DFT results

Task: estimate the DFT-r2SCAN result for F migration by the interstitial mechanism in TaB2 (space group P6/mmm) (at the highest saddle for diffusion in three dimensions, F next to 2 B) (remark: the real crystal is probably full of vacancies, unlike this ideal one).
Answer: shortest fluorine-boron distance 1.49 Å, F offset from the nearest ideal B position 0.98 Å and site-to-site distance d for the F jump 1.83 Å

Task: estimate the DFT-HSE06 result for a missing aluminum atom near the interface of Al₀.₂₅Ga₀.₇₅N coherently grown on GaN(0001) (6.1 Å into the Al0.25Ga0.75N from interface 2, the N face, (000-1), of GaN against Al0.25Ga0.75N, at a site bonded to 4 N) (remark: one site in one model).
Answer: total spin magnetic moment (q = 0) 3 μB, R_min(N-N) across the vacancy (charge 0) 3.43 Å and max. Hirshfeld spin per atom (N, q = 0) 0.62 μB

Q: What does DFT-HSE06 give for a Pd dopant on an Al site (Pd_Al) in Al₇BN₈ (space group Cm, no. 8) (an ordered alloy, on the 4b site with 4 N neighbours at a mean 1.90 Å)?
A: The upper limit of the stable charge-state range is 3 e and the minimum stable charge q_min is -3 e.

Q: What does DFT-r2SCAN give for a Mn dopant on a Ni site (Mn_Ni) in Ni₃Si (trinickel silicide) (space group Pm3̄m, no. 221)?
A: The Bader charge on Mn is 0.64 e, the magnetic moment on the Mn atom is 3.23 μB, the V_rel is 3.6 Å3, the shortest manganese-nickel distance is 2.45 Å and the shortest manganese-silicon distance is 2.55 Å.

Task: estimate the r2SCAN+rVV10 result for the reaction Si-CH3 + HBr → Si-Br + CH4 of one molecule with one Si-CH3 bond in methyl-terminated OSG (SiCOH) with Me/Si ≈ 0.33 (Si₃₀C₁₀O₅₅H₃₀ cell) (at one 1.83 Å bond picked as typical, with the attacked Si bonded to 3 O and 1 C, and the leaving C to 3 H and 1 Si at angles of 110°, 111° and 111° to the bond) (remark: barely checked against measurements; the glass is a bond-switching model; probably about 0.2 eV too low, to judge by coupled cluster on molecules).
Answer: ΔE‡ (relative to the separated gas molecule and glass) 1.74 eV and energy barrier relative to the most stable pre-reaction complex at the bond 1.89 eV

Task: estimate the B3LYP-D4/C-PCM result for the first intermediate in the aqueous cleavage of the Si-O bond of Si(OH)3-OSi(OH)2F (a cluster model of SiO2) by acid hydrolysis with H3O⁺ (3 further explicit waters, etchant at 1 mol/L, associative path; at this point: adduct).
Answer: r(Si–O_leaving) 1.642 Å

Task: estimate the DFT-r2SCAN result for an O atom (bonded to 2 In and 2 Zn at 1.99 to 2.37 Å) in amorphous In-Zn oxide (In:Zn = 2:1) (defect-free, quenched sample 7) (remark: such values missed their lab check; a learned potential made the glass).
Answer: ¹⁷O quadrupolar coupling constant C_Q 3.47 MHz and EFG asymmetry parameter η 0.73

Task: estimate the HSE06 on r2SCAN geometries result for a Zn atom (bonded to 4 O; 3.95 Å from the defect) at interstitial H (charge -1; as H on metal; nearest metals Zn at 1.7 Å, Ga at 1.8 Å, In at 2.6 Å, Ga at 3.0 Å and Zn at 3.0 Å) in amorphous indium gallium zinc oxide with an atomic ratio of In:Ga:Zn = 2:1:3 (remark: such values missed their lab check; a learned potential made the glass; usually not the lowest form at this charge).
Answer: QCC C_Q for Zn-67 28.6 MHz

Q: What does DFT-r2SCAN give for the complex formed by In at a substitutional site and Sb at a substitutional site (In_Ge–Sb_Ge) in Ge (germanium) (at the measured lattice, charge 0, atom: Ge with 3 Ge at 2.42 to 2.43 Å and 1 In at 2.54 Å, 2.5 Å from the defect)?
A: The ground-state q_Bader(Ge) is -0.12 e and the Bader charge difference Δq of Ge (defective minus pristine crystal) is -0.12 e.

Task: estimate the harmonic transition-state theory on optB88-vdW//rev-vdW-DF2 result for the reaction Ta(NH3)Cp(CO)2* → Ta(NH2)Cp(CO)2* + H* on N-terminated ε-TaN(10-11) (remark: the same calculation in rev-vdW-DF2 missed its lab check on barriers).
Answer: log10 k_b (s⁻¹ per site, unit coverages) at 300 °C -5.6

Task: estimate the RPBE ΔSCF on r2SCAN+rVV10 geometries result for a Si atom (in C3H9Si; bonded to 3 C, and to 3 Co of the surface) of the adsorbed product of the step SiHMe3 → SiMe3* + H* on bare Co(0001) surface (coverage 1.19 per nm²) (remark: its lab check passed, but had no case like this; the product may have lower forms).
Answer: Si 2p3/2 core-level binding energy (CLBE, Fermi-level reference, aligned to one measured peak) 99.50 eV

Task: estimate the DFT-r2SCAN result for Pd at a Σ = 13 (431)[1̄11] symmetric tilt GB in body-centred cubic Mo (one solute atom per 1.01 nm²) (remark: this method missed its lab check).
Answer: solute segregation energy to the lowest-energy site from a substitutional site in bulk Mo (negative if bound) -0.86 eV

Task: estimate the r2SCAN+rVV10 result for the band of the O-H stretch of weakly hydrogen-bonded OH bonded to Si (the lower in wavenumber of 2 such; one mode per cell) at the reacting site before the step O-H* + Hf(NEt2)4 → O-Hf(NEt2)3* + HNEt2 on α-cristobalite SiO2(101) with 4.9 single silanols per nm² (1.6 nm² cell).
Answer: bond length averaged over the stretching bonds 0.968 Å, bond-projected interatomic force constant in Cartesian coordinates 47.1 eV/Å² and H···O hydrogen-bond length 2.30 Å

Q: What does rev-vdW-DF2 give for Rh(PF3) adsorbed on Al/Rh-terminated RhAl(110) precovered with 7.9 P per nm² (1.01 nm² cell) (remark: this method missed its lab check on clean surfaces; the surface itself rearranges; the layer rearranges into a lower form than its reference; the search may have missed a lower arrangement of the layer)?
A: The formation energy (reference phases: Rh(s), HF(g), PH₃(g), H₂(g)) is -2.60 eV and the change in E_ads with respect to the pristine surface (positive = less strongly bound) is -0.44 eV.

Q: What does DD-r2SCAN give for the complex formed by an Al dopant on a Si site and an O dopant on a N site (Al_Si–O_N) in β-silicon nitride (space group P6₃/m, no. 176) (on the N site with 3 Si neighbours at a mean 1.73 Å, net spin 0 μB at charge 0 and 1 μB at charge -1) (remark: one charge is never the lowest (negative U))?
A: The generalized coordinate change ΔQ, charge states 0/-1 is 5.87 amu^½ Å and the largest atom displacement on changing charge state, 0/-1 is 1.05 Å.

Q: What does DFT-HSE06 give for F on O's site in amorphous InGaZnO4 of low density (5.53 g/cm³) (remark: a learned potential made the glass; not checked against measurements; a lower hop is often missed; one hop doesn't show how mobile it is; the sites that gave a value needn't be typical)?
A: The std. dev. over sites of the minimum single-hop F migration energy, charge state +1 is 0.57 eV.